DFT results

crystal	symmetry	case	theory	remark	result
V<sub>10</sub>Co (110) surface	C2/m	7.7 Å film	DFT (PBEsol)	-	density of electronic states g(E) within roughly 0.2 eV on either side of the Fermi level 1.324 states/eV per atom
WMo4Se10	Cm	-	rVV10	-	atomic volume 21.3 Å3/atom
CaMg<sub>6</sub>Zn<sub>6</sub> (10-11) surface	P6/mmm	4.2 Å film	GAM	doubtful: it includes the strain energy of another functional's geometry	γ<sub>surf</sub> 1.07 J/m²
FrMnSb	P4/nmm	P<sub>Sb</sub> center, 1 in 8	DFT (r2SCAN)	-	net magnetic moment of the simulation cell (spin only) 0.000 Bohr magnetons; largest single-site spin moment (m<sub>max</sub>) 4.393 Bohr magnetons
Cu2O	Pn-3m	(311) surface, 5.1 Å film	DFT (r2SCAN)	-	average distance from each atom to its closest neighbor 1.836 Å; distance between the top and bottom atomic planes of the slab 4.176 Å; min. internuclear distance 1.797 Å
MgAg<sub>2</sub>TiSe<sub>4</sub>	I-4	-	DFT (PBEsol)	-	frequency of the lowest Γ-point optical mode (negative values denote imaginary frequencies) 22.76 cm⁻¹
TaW<sub>4</sub>Ir<sub>5</sub>	P4/mmm	neutral V<sub>W</sub> center (site 2 of 2), 40-atom cell	DFT (r2SCAN)	-	mean radial displacement of the defect's first coordination shell (positive outward) -0.037 Å; maximum host-atom displacement 0.124 Å
LaRhAsF (101) surface	P4/nmm	10.9 Å film	HSE12s	-	theoretical energy gap 0.00 eV
BaCa3La2Nb2O12	Pm	-	DFT (r2SCAN)	-	m<sub>h</sub>* (harmonic average over directions) 4.954 m_0
Ta<sub>7</sub>VCr<sub>2</sub>Rh<sub>2</sub>	Cm	-	DFT (r2SCAN)	-	theoretical density 14.20 g/cm3; average distance from each atom to its closest neighbor 2.692 Å; a-axis lattice constant 8.870 Å; lattice parameter b 8.838 Å; c-axis lattice parameter 5.337 Å; β angle of the conventional unit cell 114.5 degrees
HfNi2Si2	I4/mmm	(100) surface, 3.7 Å film	DFT (r2SCAN)	-	density of electronic states g(E) within roughly 0.2 eV on either side of the Fermi level 0.507 states/eV per atom
K3GeSe3	C2/m	Ga substituting for Ge, 1 in 4	DFT (r2SCAN)	doubtful	net magnetic moment of the simulation cell (spin only) 0.500 Bohr magnetons; largest single-site spin moment (m<sub>max</sub>) 0.064 Bohr magnetons
BaSi<sub>2</sub>	P4<sub>3</sub>32	Te<sub>Si</sub> center, 1 in 16	hybrid DFT (HSE06)	-	substitution energy E<sub>sub</sub> 0.07 eV
Y<sub>3</sub>AlSe<sub>2</sub> (001) surface	Immm	6.3 Å film	BLYP	doubtful: it includes the strain energy of another functional's geometry	γ<sub>surf</sub> 0.75 J/m²
Zr2N2O	I4/mmm	-	vdW-DF2	doubtful: it includes the strain energy of another functional's geometry	formation energy -2.32 eV atom⁻¹
SnAsTe<sub>3</sub>	R3m	-	PET-MAD-S 1.6 (machine-learned potential)	doubtful: it includes the strain energy of another functional's geometry	formation energy -0.11 eV atom⁻¹